Simulation summary

Crystal; Space group; Theory; Result; observed
Co3Ru; P-6m2; DFT (r2SCAN); "volumetric mass density 9.97 g/cc; E_compound − E_competing phases 150 meV atom⁻¹; cohesive energy Ec 4.97 eV atom⁻¹; density of states at the Fermi level 0.63 per eV per atom"; -
bismuth magnesium titanate; R3; DFT (r2SCAN); "volumetric mass density 7.72 g/cc; E_compound − E_competing phases 14 meV atom⁻¹; cohesive energy Ec 5.05 eV atom⁻¹"; -
Ca3LaCr2Ti2O12; P1; hybrid DFT (HSE06); "volumetric mass density 4.87 g/cc; E_compound − E_competing phases 22 meV atom⁻¹"; -
TlCu(CO3)(OH); P63/m; r²SCAN+U; "volumetric mass density 5.45 g/cc; E_compound − E_competing phases 3 meV atom⁻¹"; -
BeCdSn2P4; I-4; r²SCAN+rVV10; "volumetric mass density 4.49 g/cc; E_compound − E_competing phases 24 meV atom⁻¹; cohesive energy Ec 3.50 eV atom⁻¹"; -
TlSe-type In0.5Ga0.5Se; -; r²SCAN+rVV10; "volumetric mass density 5.61 g/cc; E_compound − E_competing phases 86 meV atom⁻¹; cohesive energy Ec 3.34 eV atom⁻¹"; -
Ca2Mg(BO3)2; C2/m; DFT (r2SCAN); "volumetric mass density 3.24 g/cc; E_compound − E_competing phases 7 meV atom⁻¹; cohesive energy Ec 6.26 eV atom⁻¹"; -
CaBeSi2As4; I-4; DFT (r2SCAN); "volumetric mass density 3.67 g/cc; E_compound − E_competing phases 246 meV atom⁻¹; cohesive energy Ec 3.62 eV atom⁻¹"; -
Mg3HfNi8; R3m; DFT (r2SCAN); "volumetric mass density 7.73 g/cc; E_compound − E_competing phases 4 meV atom⁻¹; cohesive energy Ec 4.33 eV atom⁻¹; density of states at the Fermi level 0.76 per eV per atom"; -
Ti5P3; P63/mcm; DFT (r2SCAN); "volumetric mass density 4.77 g/cc; E_compound − E_competing phases 33 meV atom⁻¹; cohesive energy Ec 5.40 eV atom⁻¹; density of states at the Fermi level 0.87 per eV per atom"; density 4.69 g/cm³ (crystal or theoretical maximum density)
Cs3SiF7; P4/mbm; DFT (r2SCAN); "volumetric mass density 4.42 g/cc; E_compound − E_competing phases -6 meV atom⁻¹; cohesive energy Ec 4.50 eV atom⁻¹"; -
Sc2TiN3; P-3m1; DFT (r2SCAN); "volumetric mass density 4.68 g/cc; E_compound − E_competing phases 1 meV atom⁻¹; cohesive energy Ec 6.62 eV atom⁻¹; density of states at the Fermi level 0.22 per eV per atom"; -
Sr3CdS4; Pmmm; DFT (r2SCAN); "volumetric mass density 4.06 g/cc; E_compound − E_competing phases 68 meV atom⁻¹; cohesive energy Ec 4.27 eV atom⁻¹"; -
TbCrB4; Pbam; DFT (r2SCAN); "volumetric mass density 7.10 g/cc; E_compound − E_competing phases -113 meV atom⁻¹; density of states at the Fermi level 0.04 per eV per atom"; -
Ga4Al2O9; P-3c1; DFT (r2SCAN); "volumetric mass density 5.70 g/cc; E_compound − E_competing phases 20 meV atom⁻¹; cohesive energy Ec 5.41 eV atom⁻¹"; -
α-iron sesquioxide; R-3c; DFT (r2SCAN); "volumetric mass density 5.32 g/cc; E_compound − E_competing phases -80 meV atom⁻¹; cohesive energy Ec 5.26 eV atom⁻¹"; density 5.27 g/cm³ (hematite, X-ray), cohesive energy 2402 kJ/mol (atomisation enthalpy at 298 K, from tabulated formation and atomisation enthalpies, thermochemical cycle)
TiRe3; P63/mmc; DFT (r2SCAN); "volumetric mass density 16.74 g/cc; E_compound − E_competing phases 380 meV atom⁻¹; cohesive energy Ec 6.78 eV atom⁻¹; density of states at the Fermi level 0.90 per eV per atom"; -
Bi8S3; R-3m; r²SCAN+rVV10; "volumetric mass density 8.64 g/cc; E_compound − E_competing phases 36 meV atom⁻¹; cohesive energy Ec 2.84 eV atom⁻¹; density of states at the Fermi level 0.06 per eV per atom"; -
SrP; P-62m; r²SCAN+rVV10; "volumetric mass density 3.50 g/cc; E_compound − E_competing phases -19 meV atom⁻¹; cohesive energy Ec 4.01 eV atom⁻¹"; -
NaSr3RuO6; R-3c; DFT (r2SCAN); "volumetric mass density 5.20 g/cc; E_compound − E_competing phases -86 meV atom⁻¹; cohesive energy Ec 5.14 eV atom⁻¹"; -
CaCu2O2; I41/amd; r²SCAN+rVV10; "volumetric mass density 5.15 g/cc; E_compound − E_competing phases 87 meV atom⁻¹; cohesive energy Ec 4.80 eV atom⁻¹"; -
CuC4H4O4·H2O; P-1; r²SCAN+rVV10; "volumetric mass density 2.19 g/cc; E_compound − E_competing phases 113 meV atom⁻¹; cohesive energy Ec 4.70 eV atom⁻¹"; -
HfVW; Cmcm; DFT (r2SCAN); "volumetric mass density 13.38 g/cc; E_compound − E_competing phases 10 meV atom⁻¹; cohesive energy Ec 6.43 eV atom⁻¹; density of states at the Fermi level 1.08 per eV per atom"; -
rock-salt KBr; Fm-3m; r²SCAN+rVV10; "volumetric mass density 2.83 g/cc; E_compound − E_competing phases -303 meV atom⁻¹; cohesive energy Ec 3.18 eV atom⁻¹"; density 2.75 g/cm³ (NaCl type, 293 K, X-ray), cohesive energy 142 kcal/mol, or 3.08 eV per atom (six-coordinate structure)